RbBa₂BiO₅ [Immm] by r²SCAN → specific heat cv at 298 K 0.303 J/(g K)